cubic Mo [Im-3m, #229], cleavage along a (100) plane doped with Rh at Mo sites, Γ_Rh = 2.52 nm⁻² (1 per 4 primitive 2D cells), cell charge q = 0, cleaved between atomic planes spaced by 1.58 Å | r2SCAN (remark: r2SCAN probably overstates the clean faces' magnetism) | traction (at a rigid opening of 0.25 Å): 26.5 GPa | traction (at a rigid opening of 0.45 Å): 35.6 GPa | traction (at a rigid opening of 0.65 Å): 38.6 GPa | traction (at a rigid opening of 0.9 Å): 36.4 GPa | traction (at a rigid opening of 1.4 Å): 26.4 GPa | traction (at a rigid opening of 2.2 Å): 11.8 GPa
cubic AlN [F-43m, #216], cleavage along the (110) plane, interlayer spacing 1.54 Å at the cut, mixed Al/N termination on both faces | r2SCAN | traction (at a rigid opening of 0.15 Å): 26.7 GPa | traction (at a rigid opening of 0.3 Å): 40.3 GPa | traction (at a rigid opening of 0.45 Å): 45.4 GPa | traction (at a rigid opening of 0.52 Å): 45.8 GPa | traction (at a rigid opening of 0.6 Å): 45.4 GPa | traction (at a rigid opening of 0.8 Å): 41.1 GPa